r2SCAN gives LaBi2O4I (P4/mmm) (at T = 300 K) a median speed (heat carriers along the best direction) of 1.6 km/s and a median lifetime (heat carriers along the best direction) of 9.1 ps.
r2SCAN predicts that SrWN3 (C2/m) (at 300 K) has a median speed (heat carriers along the worst direction) of 1.7 km/s and a median lifetime (heat carriers along the worst direction) of 14 ps.